ordered In0.25Ga0.75P in Amm2, Zn_In defect, 1/4 substitution | r2SCAN+rVV10 | ΔE_sub 0.48 eV
CoIr2 in C2/m | r2SCAN+rVV10 | N(E) within ~0.2 eV of EF 0.960 states/eV per atom | spin polarisation of the electronic states near the Fermi level -1.51 % | largest local magnetic moment (spin contribution) 2.048 μB
V2RhGa in I4/mmm, (100) surface, 8.2 Å film | HSEsol | N(E) within ~0.2 eV of EF 0.529 states/eV per atom
HfTiMoCo in F-43m, (110) surface, 6.6 Å film | r2SCAN | vacuum work function 4.41 eV
AlFeMnTi in F-43m | PBEsol | total magnetic moment per atom 0.49 Bohr magnetons per atom
Ru2SrSiP in I4mm, Co_Ru defect, 1/10 substitution | HSE06 | ΔE_sub 1.14 eV
Pb5Mg2S5Se2 in Cm, neutral Se_Pb defect (site 5 of 5), 42-site supercell | r2SCAN | calculated largest gap near EF 0.613 eV | calculated E_LUMO − E_HOMO 0.613 eV
InAlBP3 in Imm2, (010) surface, 9.2 Å film | PBEsol | mean distance to the closest neighbouring atom 2.203 Å | extent of the slab's atomic coordinates along the surface normal 8.099 Å | shortest interatomic contact 1.936 Å
ordered CdS0.75Se0.25(010) in Pmn2_1, t_film = 14.4 Å | Stillinger-Weber (force field) | surface energy γ 0.75 J/m2
ordered Cd0.25Zn0.75S in Cm | HSE06 | unit cell dimension a 14.50 Å | length of lattice vector b 3.906 Å | lattice parameter c 6.793 Å | density 4.259 g/cm^3 | mean distance to the closest neighbouring atom 2.372 Å | angle β between the conventional lattice vectors a and c 117.7 °
Y8GeP3Se4 in R-3m, Cl_P defect, 1/6 substitution | r2SCAN | ΔE_sub 0.95 eV
TaMoN in P4/nmm, Sb substituting for Mo, 25% Sb | HSE06 | N(E) within ~0.4 eV of EF 0.251 states/eV per atom
Zn2TlCsSb2 in P-3m1 | PET-OMat-S (machine-learned potential) | G_Hill 14.56 GPa | polycrystalline Young's modulus (Hill) 35.90 GPa | elastic stiffness c11 61.14 GPa | elastic stiffness c12 18.20 GPa | elastic stiffness c13 10.98 GPa | elastic stiffness c33 23.54 GPa
Zn3CdMg4O8 in Pm | HSE06 | calculated largest gap near EF 3.073 eV | calculated E_LUMO − E_HOMO 3.073 eV
TiZrHfTe6 in P3m1, neutral Zr_i defect, vs. pure elements, 36 atoms/cell | r2SCAN+SOC (remark: doubtful: it includes the strain energy of another functional's geometry) | formation enthalpy -0.82 eV
ordered Ba0.5Sr0.5Te(11-20) in R3m, t_film = 7.0 Å | HSE06 | calculated Eg 2.36 eV